Compound & Case & Theory & Remark & Backward activation energy E$_a$,b (adsorbed products as reference) [eV] \\
\hline
Si(100)-(2×1):Cl with one Cl per dimer atom & etch step (*Si)SiCl3 + H2O(g) → *SiH + SiCl3(OH)(g) (H2O breaking the last Si-Si back bond; once the site has reacted with 2 Cl2), computational cell spanning 1.18 nm² in the surface plane & rev-vdW-DF2//r2SCAN+rVV10 & r2SCAN+rVV10 missed its lab check on barriers; includes the strain of a crowded layer; may include the relief of strain in an etched pit; the saddle covers only part of the step; the saddle may be that of another motion & 3.51 \\